Crystal, Case, Theory, Remark, "EB(O 1s) (adsorbate-free surface E_vac = 0, calibrated to one experimental line) [eV]", ΔBE(O 1s) vs. the substrate peak [eV]
α-cristobalite SiO2(101) with 4.9 single silanols per nm², "surface O atom (bonded to Si, and to Hf of the adsorbate; 0.3 Å below the adsorbate-free surface's top heavy atom) beside the adsorbed product of the step O-HfBr3* + NH3 → O-HfBr2(NH2)* + HBr (earlier: HfBr4 binds at O-H and loses Br as HBr), coverage 0.61 per nm²", PBEsol ΔSCF on r2SCAN+rVV10 geometries, "its lab check passed, but had no case like this; the product may have lower forms", 537.17, -0.77
hydroxylated m-HfO₂(1̄11) slab with 2.3 singly coordinated and 2.3 bridge-bonded OH groups per nm² of surface, "surface O atom (bonded to 3 Hf, and to Hf of the adsorbate; 1.3 Å below the adsorbate-free surface's top heavy atom) beside reacted HfI4 (split into HfI3 (on Hf and O) and I (on Hf)), θ = 0.76 nm⁻²", HSE06 ΔSCF on r2SCAN+rVV10 geometries, "its lab check passed, but had no case like this; other products may be lower", 535.45, 0.26